DFT results

* Pd2RuO6 [P4_2/mnm, no. 136]: r2SCAN on-site magnetic moment m_Pd 0.04 μ_B, on-site magnetic moment m_Ru 0.95 μ_B
* Sr5In2As [I4/mcm, no. 140]: r2SCAN number of electrons per f.u. not assigned to any atom 0.28